DFT results

r²SCAN gives CHfN2Nb2 in P3m1, #156 ((11-20) in-plane biaxial strain of +2%) a strain normal to the (11-20) plane of -1.530 %.
PBEsol gives NaAg2Br2I in P3m1 (+2% biaxial strain in the (11-20) plane) a strain normal to the (11-20) plane of -2.182 %.
PBEsol gives Mg2O3Zn in P-3m1, #164 ((11-20) in-plane biaxial strain of -0.5%) a strain normal to the (11-20) plane of 0.301 %.
r²SCAN gives GePb in P6_3mc, #186 ((11-20) in-plane biaxial strain of -0.75%) a strain normal to the (11-20) plane of 0.516 %.
PBE predicts that In9Lu2Sc in P-3m1, #164 ((11-20) in-plane biaxial strain of -1.6%) has a strain normal to the (11-20) plane of 1.456 %.
PBEsol predicts that β-disodium disulfide ((11-20) in-plane biaxial strain of -3%) has a strain normal to the (11-20) plane of 2.059 %.
PBE gives CrN4NbTa2 in P3m1, #156 ((11-20) in-plane biaxial strain of -2.25%) a strain normal to the (11-20) plane of 2.811 %.
PBEsol predicts that Cd3SSeTe in P3m1, #156 ((11-20) in-plane biaxial strain of -3%) has a strain normal to the (11-20) plane of 3.206 %.